Simulation summary

reaction Mo((CH3)3CN)2Cl2* + B* → Mo((CH3)3CN)2Cl* + BCl* on Mo(110) precovered with 24.0 B per nm², simulation cell of 1.75 nm² in the surface plane by harmonic transition-state theory on rev-vdW-DF2 (remark: this method missed its lab check on clean surfaces' barriers; an adsorbed state may be short-lived; the barrier may be far too high, as the path may not begin at the reactant's lowest pose; the search may have missed a lower arrangement of the layer; may be too fast, as any rise to the separated fragments isn't counted) → log10(k_f/s⁻¹) at 200 °C, per site at unit coverages -16.1, log10(k_f/s⁻¹) at 300 °C, per site at unit coverages -10.4, log10(k_f/s⁻¹) at 400 °C, per site at unit coverages -6.5
reaction Rh(cod)(Cp)* → Rh(cyclo[CCHCHCHCH])(cod)* + H* on Rh(211) precovered with 7.9 O per nm², 1.78 nm² cell, cod: 1,5-cyclooctadiene by harmonic transition-state theory on RPBE//rev-vdW-DF2 (remark: the surface itself rearranges; the layer rearranges into a higher form than its reference, and a lower one may exist; an adsorbate's ring lies on the surface, and has nearly left its metal; may be too fast, as any rise to the separated fragments isn't counted; the reactant is unbound in this method, so this means little) → decadic logarithm of the forward rate coefficient in s⁻¹ at 200 °C 7.7, decadic logarithm of the forward rate coefficient in s⁻¹ at 300 °C 8.9, decadic logarithm of the forward rate coefficient in s⁻¹ at 400 °C 9.7
Al4Sb3As (P-43m), P_Al center, ordered phase of the alloy by HSE (remark: spin-orbit coupling matters here, and is left out; a charge may not be stable) → (2+/+) charge transition level above the VBM 0.29 eV, (2+/+) charge transition level below the CBM 1.14 eV
fluorinated monoclinic HfO2(001) surface with 7.6 bridging F atoms per nm², Cl atom (bonded to Ti; Cl-Ti 2.19 Å) of intact adsorbed TiCl4, adsorption density 0.95 nm⁻² by r²SCAN on r²SCAN+rVV10 geometries (remark: one of several forms of this termination; the surface is metastable, as it has a lower form) → initial-state Bader charge of Cl (no core hole) -0.48 e, Cl Bader charge (core-hole state, incl. hole charge) 0.12 e, ΔN_Bader of the adsorbate (core-hole state minus ground state, overestimates charge transfer) 0.22
interstitially incorporated H close to where an amorphous HfO2 film meets a single layer of WS2, depth 0.4 Å in 1L-WS2 (from interface 2), 1 O neighbours at q = +1, 1 Hf neighbours at q = -1 by HSE06+D3(BJ) (remark: one site in one model; this method missed its lab check) → effective correlation energy U (negative for negative-U behavior), charge state 0 -2.83 eV
(101) surface of α-cristobalite SiO2 with 4.9 Q³ silanols per nm², reaction O-Ta(NMe2)4* + NH2 → O-Ta(NMe2)3(NMeCH2)* + NH3 (hydrogen abstraction by a radical; following O-H* + Ta(NMe2)5 → O-Ta(NMe2)4* + HNMe2; the grafted Ta is bonded to one O of the surface), periodic cell with a 1.63 nm² cross section by rev-vdW-DF2//r²SCAN+rVV10 (remark: not checked against measurements; no other adsorption site was searched) → initial-state adsorption energy ΔE_ads (negative if energetically favourable) -0.23 eV
corundum (alumina), Cl_O-F_O pair, charge +1, spin 1/2, about C1 symmetry, nucleus: Al with 4 O at 1.77 to 2.01 Å and 1 Cl at 2.18 Å, 2.56 Å from the atom with the most spin by PBEsol on HSE06 geometries (remark: this charge is never the stable one) → atomic spin population (Voronoi partitioning) 0.212 electrons
reaction [Sc(H2O)7]³⁺ + C6H5O7³⁻ = [Sc(C6H5O7)(H2O)4] + 3 H2O in water, ligand, in any protonation state: citrate by PBE0-D3(BJ)/SMD//B3LYP-D4 with no outer waters (remark: the same calculation in ωB97M-V/SMD missed its lab check; the method's mean absolute error on like measurements is 10.0 log units) → log₁₀ K_bind (25 °C) 33.3